First-principles data

Na₃SrMnN₃ in R3̄ by r2SCAN => net magnetic moment 0.00 μB/atom
β′-AgZn (210) surface in Pm3̄m by r2SCAN => surface energy 1.11 J/m2
Zr₅Al₃N in P6₃/mcm by r2SCAN => bulk modulus 120 GPa
ordered BaSrCaW₀.₁₂₅Mo₀.₈₇₅O₆ in F4̄3m by r2SCAN => volume 14.4 Å³/atom